First-principles data

compound; space group; case; method; remark; defect formation enthalpy ΔH_f [eV]
rhombohedral Ti2SbTe2; R-3m; Te_{i}⁰, 35 atoms per supercell, pure elements as reference; PET-OMAD-S (machine-learned potential); doubtful: it includes the strain energy of another functional's geometry; 1.64
triclinic GeSiC; P1; V_{Ge}⁰ (site 1 of 4), 48 atoms per supercell, pure elements as reference; PBEsol; -; -0.54
rhombohedral RhCs3F6; R-3; Rh_{i}⁰, 30 atoms per supercell, pure elements as reference; WC; doubtful: it includes the strain energy of another functional's geometry; 4.86
orthorhombic Cu5Pt7; Pmm2; H_{i}⁰, copper-rich, 36 atoms/cell; PBEsol; -; 0.16
cubic AlAuHf; F-43m; V_{Au}⁰, 48 atoms per supercell, pure elements as reference; PBEsol; -; 3.58
monoclinic Zn2Pd3O8; C2/m; Zn_{Pd}⁰ (site 1 of 2), 26 atoms per supercell, pure elements as reference; PBEsol; -; -0.22
tetragonal Pt5ZrAs; P4/mmm; Pt_{i}⁰, 28 atoms per supercell, pure elements as reference; PET-MAD-S 1.6 (machine-learned potential); -; 2.00
tetragonal Al5Co; I4/mcm; Al_{Co}⁰, cobalt-rich, 24 atoms/cell; HSE06; doubtful: it includes the strain energy of another functional's geometry; 2.95
In5Ga3Te8; I4/mmm; neutral In-on-Te antisite (next to 1 Ga and 5 In), 32-atom cell, from the pure elements; LDA; doubtful: it includes the strain energy of another functional's geometry; 0.99
cubic K3Bi; Fm-3m; neutral Cu interstitial, 32-atom cell, K-rich; r2SCAN+rVV10; doubtful: it includes the strain energy of another functional's geometry; 1.99
trigonal ordered Hf0.25Zr0.75P; P3m1; P_{i}⁰, 32 atoms per supercell, pure elements as reference; r2SCAN-L; doubtful: it includes the strain energy of another functional's geometry; 3.36
triclinic HgBa2PSb; P-1; O_{i}⁰, 30 atoms per supercell, pure elements as reference; PBEsol; -; -2.75